{"compound": "a-HfO₂ with an OH site density of 6.7 sites/nm²", "system": "reaction O-H* + Mo(NtBu)2(NMe2)2 → O-Mo(NtBu)(NHtBu)(NMe2)2* (Mo(NtBu)2(NMe2)2 = bis(tert-butylimido)bis(dimethylamido)molybdenum), 2.39 nm² slab cell, gas phase at 10 Pa", "method": "transition-state theory on HSE06-D3(BJ)//r2SCAN+rVV10", "remark": "r2SCAN+rVV10 missed its lab check on sticking probabilities; one patch of a glass that a learned potential made; with estimated vibrations", "log10(k/s⁻¹) from the adsorbed state at 250 °C": 8.8}